DFT results

| Compound | Space group | Method | Remark | Excess enthalpy over a mechanical mixture of I41md NiAsO4 and I41md NiPO4 [meV/atom] |
|---|---|---|---|---|
| Ni2AsPO8 | Imm2 | PBEsol | doubtful: the cell and its end members may not have kept one structure | 4.164 |